First-principles data

According to PW6B95-D3(BJ)//ωB97X-D3(BJ), the complex between the products Si(OH)(OSiH3)3 and CH3OC(CH3)O of the gas-phase reaction of CH3C(O)OH with Si(OCH3)(OSiH3)3 (singlet; second reactant: a molecular model of a methoxy group; surface modeled: silica) (remark: not checked against measurements) has a relative enthalpy ΔH at 298 K (isolated reactants taken as zero) of -52.0 kJ/mol.
According to LDA + Kubo-Greenwood on PBEsol geometries, structurally amorphous OsSi (melt-quenched, static structure) (remark: the same calculation in r2SCAN missed its lab check on glasses; the true value may be far higher, owing to localization; not fully relaxed; a learned potential made the glass) has a residual resistivity of 351 μΩ·cm.
According to rev-vdW-DF2 on r2SCAN+rVV10 geometries, the reaction Si-O + HF → Si-F + H-O of one molecule with one Si-O bond in Si4O5N2 in non-crystalline form (attack on Si bonded to 3 O and 1 N, cleaving one 1.64 Å bond to O that bridges 2 Si at 125°, site chosen for low TS energy) (remark: not checked against measurements; a learned potential made the glass) has an energy of the molecular precursor state relative to the gas-phase molecule plus the empty glass of -0.22 eV.
According to scalar-relativistic MP2, a neutral F atom interacting with a neutral V atom in vacuum (state: lowest found, energy reference: free atoms) (remark: not checked against measurements; less sure, as one determinant describes the pair poorly) has an interaction energy at a separation of 0.2 Å of 4286.7 eV.
According to r2SCAN-D4//ωB97X-D3(BJ), the vapor-phase elimination of atomic Cl from C2H5Cl to give C2H5 (parent molecule: chloroethane) (remark: not checked against measurements) has a D_0 of 3.41 eV.
According to ωB97M-V//ωB97X-D3(BJ), gaseous MoO2Cl⁻ (anion of: chlorodioxomolybdenum) (remark: a ground state's spin is unsure) has a GS spin multiplicity of 3.
According to optB88-vdW//rev-vdW-DF2, Pd2Si(10-10) surface (#189) (outer planes as cut: Pd/Si/Pd/Pd2Si at depths of 0.0/0.3/0.7/2.2 Å) (remark: not checked against measurements) has a workfunction of 4.96 eV. Measurements on Pd2Si (P-62m) find a work function of 5.1 eV.
At the ωB97X-D3(BJ) level, gaseous SiF(OEt)⁻ (doublet, anion of: ethoxofluorosilicon) (remark: the ion is at best metastable) shows a distance between the silicon and fluorine atoms of 1.702 Å, a distance between the silicon and oxygen atoms of 1.725 Å and an angle between the Si–F and Si–O bonds of 99 degrees.
According to r2SCAN+rVV10, a C atom (in C2H6ClSi; bonded to 3 H and Si; one of 2 alike) of reacted SiMe2Cl2 (split into C2H6ClSi (on O) and Cl (with no bond to the surface)) on a-Al2O3 functionalized with OH at 7.2 groups/nm² (adsorbed at a surface density of 0.90 × 10¹⁴ per cm²) (remark: one small patch, and a learned potential made the glass; the surface is metastable, as it has a lower form; other products may be lower) has a C–H bond length of 1.09 Å, a C–Si bond length of 1.84 Å and a height along the surface normal, measured from the adsorbate-free slab's topmost heavy atom of 0.5 Å.
According to r2SCAN+rVV10, an otherwise bare anatase TiO2(101) slab carrying 5.2 adsorbed HCl per nm² (A = 1.16 nm² per surface cell) has a HOMO level of the slab's upper half relative to vacuum of -8.12 eV and a CBM of the slab's upper half vs. vacuum of -5.75 eV.
According to rev-vdW-DF2 on r2SCAN+rVV10 geometries, one Fe atom on free-standing graphene with a 21.8° tilt boundary of pentagons and heptagons (remark: not checked against measurements) has a ΔE‡ for passage through the sheet, relative to the landing site of 3.77 eV.
At the HSE06 on r2SCAN geometries level, an Ga atom dissolved interstitially in amorphous Si3N4 (averaged over cells with only the lowest-energy site of each counted) (remark: not checked against measurements; a learned potential made the glass; the guest binds to a flaw of the glass in some cells) shows a (3+/+) defect level above the top of the valence band of 1.37 eV.
According to r2SCAN+rVV10, H2 adsorbed on amorphous SiO2 with 4.1 OH per nm², carrying the product of O-H* + Mo(cht)(CO)3 → O-Mo(CO)3(cht·H)* (slab cell with a surface area of 1.45 nm²) (remark: one patch of a glass that a learned potential made; the slab has a lower form) has a nearest molecule-to-surface H-H distance of 2.17 Å and a total Bader charge of the adsorbed molecule of 0.01 e.
According to r²SCAN, an O atom (neighbours In at 2.11 Å (which has 5 O), In at 2.14 Å (4 O), In at 2.18 Å (6 O); 3.23 Å from the defect) at an O vacancy (charge +1; the missing O was bonded to 4 In; nearest metals In at 1.9 Å, In at 2.1 Å, In at 2.3 Å, In at 2.8 Å and Zn at 3.8 Å) in a-InGaZnO (In:Ga:Zn = 3:1:1) (remark: a learned potential made the glass; the structure isn't a minimum in HSE06; this form is never the stable one in HSE06) has an integrated s spin density within the atom's PAW sphere of 0.006 electrons and a p contribution to the atom's net spin in its projector augmented-wave (PAW) sphere of 0.081 electrons.
At the DFT-LDA level, Zn and Ti co-doped wurtzite AlN (8.33% and 8.33% of cation sites, respectively) ((0001)-oriented film at -3% biaxial strain, single Al40Zn4Ti4N48 special quasirandom structure) (remark: the same calculation in r2SCAN+rVV10 missed its lab check) shows a thickness-mode electromechanical coupling coefficient kt² of 3.6 %.
According to r²SCAN, a free-standing (111) slab, 0.73 nm thick, of W (#229) (8-atomic-layer-thick film) (remark: magnetic here, unlike the bulk, perhaps spuriously; functionals differ widely on its moments) has a largest local magnetic moment on any atom of 0.20 Bohr magnetons, a lowest site magnetic moment (largest moment taken as positive) of -0.01 Bohr magnetons and a sum of local magnetic moments per 8-atom cell of 0.74 Bohr magnetons.